r²SCAN+rVV10 gives LiGe3SbSe5 in R3m, No. 160 a ρ_calc of 5.40 g/cm^3, a decomposition energy ΔEd (compound minus competing phases) of 52 meV/atom and a cohesive energy per atom of 3.39 eV per atom. r²SCAN+rVV10 predicts that thorite (ThSiO4) has a highest AO figure of merit for longitudinal acoustic waves of 0.88 10⁻¹⁵ s³/kg, a maximum Brillouin figure of merit n⁷p²/(ρv) of 50.0 10⁻⁹ m² s/kg, a mean refractive index change per unit pressure of 0.56 10⁻³ per GPa and a maximum stress-optic constant C of 18.67 per TPa. DFT (r2SCAN) predicts that CoRu8 in I4/mmm, No. 139 (remark: the magnetic order is undecided) has a largest local moment of 1.90 Bohr magnetons, a spontaneous magnetization of 0.21 T, an abs(P(EF)) of 17 % and an E(lowest non-FM order) − E(FM) of 3 meV per magnetic atom. DFT (r2SCAN) gives Li2CoIn8 in P4/mmm, No. 123 a volume per atom of 22 Å3/atom. r²SCAN+rVV10 gives InS in P63/mmc, No. 194 a lattice contribution to the thermal conductivity at 300 K, maximized over direction (Boltzmann equation, r2SCAN functional) of 15.75 W/mK. DFT (r2SCAN) predicts that VBO4 in C2221, No. 20 has a volume per atom of 14 Å3/atom. DFT (r2SCAN) predicts that Zn3Mo2O9 in P21/m, No. 11 has a G-modulus of 28 GPa and a modulus of elasticity of 71 GPa. r²SCAN+rVV10 gives Ra5MoN5 in C2/m, No. 12 a ρ_calc of 7.07 g/cm^3, a decomposition energy ΔEd (compound minus competing phases) of -8 meV/atom and a cohesive energy per atom of 4.32 eV per atom. r²SCAN+rVV10 predicts that VZn2 in I4/mmm, No. 139 has a formation energy per atom of -0.1 eV per atom. r²SCAN+rVV10 predicts that Nd4SbTe3 in Cmmm, No. 65 (remark: 99% if the elements aren't told apart) has a proportion of the equilibrium particle surface occupied by the dominant facet type of 68 %. DFT (PBEsol) gives Sc3Co2Ge3 in Cmcm, No. 63 a B0 of 126 GPa. Boltzmann equation in r²SCAN+rVV10, with Mg's mass set to 112.4 predicts that Mg4TeSe3 in Pmn21, No. 31 (temperature: 300, mass of: Mg, mass: 112.4) has a coherence fraction κC/(κP + κC) at 300 K from r2SCAN BTE calculations with one element's mass modified of 2.21 %, a relative weight of four-phonon processes in the scattering of heat-conducting phonons at 300 K after changing the mass of one atomic species (r2SCAN Boltzmann transport) of 12.7 %, a mean free path above which phonons carry half of the heat at 300 K (Boltzmann transport equation, r²SCAN, altered mass for one element) of 108.4 nm, an a-axis lattice thermal conductivity κ_lat at 300 K with mass substitution on one element (r2SCAN, phonon BTE) of 6.47 W/mK, a phonon thermal conductivity along the b axis at T = 300 K from r²SCAN Boltzmann transport calculations with the mass of one atomic species modified of 6.38 W/mK and a lattice thermal conductivity along the c axis at 300 K (BTE, r2SCAN, one element's mass modified) of 6.94 W/mK.